DFT results

[DFT-PBEsol] InBAsSb (P4/mmm, #123): lowest optical phonon frequency at Γ (imaginary shown as negative) = -321.2 cm-1
[r2SCAN+D3(BJ)] C3H6N8O (P2_1/c, #14): lowest optical phonon frequency at Γ (imaginary shown as negative) = 52.31 cm-1
[PET-OMat-S+D3(BJ) (machine-learned potential)] Cd5ZnS5Se (Cm, #8): lowest optical phonon frequency at Γ (imaginary shown as negative) = 36.25 cm-1
[SevenNet-l3i5 (machine-learned potential)] Mo3CrN4 (R-3m, #166): lowest optical phonon frequency at Γ (imaginary shown as negative) = -221.7 cm-1
[PET-OMat-S (machine-learned potential)] Re3Si2Te6 (P-31c): lowest optical phonon frequency at Γ (imaginary shown as negative) = 46.05 cm-1
[vdW-DF-cx] In2Si (Fm-3m): lowest optical phonon frequency at Γ (imaginary shown as negative) = 105.4 cm-1
[DFT (r2SCAN)] TlTe (I4/mcm, #140): lowest optical phonon frequency at Γ (imaginary shown as negative) = 15.33 cm-1
[DFT-PBEsol] Sc4RhAu2Ga (R-3m, #166): lowest optical phonon frequency at Γ (imaginary shown as negative) = 42.71 cm-1
[DFT-PBEsol] RbCoO6Br (P312, #149): lowest optical phonon frequency at Γ (imaginary shown as negative) = 67.70 cm-1
[DFT-PBEsol] Ru2PtAl4 (R-3m): lowest optical phonon frequency at Γ (imaginary shown as negative) = 115.8 cm-1
[DFT-PBEsol] GaAl4N2As3 (I-4m2, #119): lowest optical phonon frequency at Γ (imaginary shown as negative) = 64.65 cm-1
[PET-OMat-S (machine-learned potential)] MgCdHg2Te4 (P3m1, #156): lowest optical phonon frequency at Γ (imaginary shown as negative) = 18.96 cm-1